First-principles data

Calculations on the (100) surface of C54 TiGe2 (Fddd) (7.6 Å film) with LDA yield a density of states within about 0.2 eV of the Fermi level of 0.795 states/eV per atom. Calculations on neutral tin on the tellurium site in CdSeSnTe (No. 160) (28 atoms/cell) with PBE yield a density of states within about 0.4 eV of the Fermi level of 0.247 states/eV per atom. Calculations on a (11-20)-oriented surface of ilmenite-type MgO3Sn (5.3-Å-thick slab) with PBE yield a calculated smallest direct gap of 2.069 eV. With revTPSS, we obtain for the (010) surface of Pb5S4Se (Immm) (11.9 Å film) an electron affinity of 3.2 eV.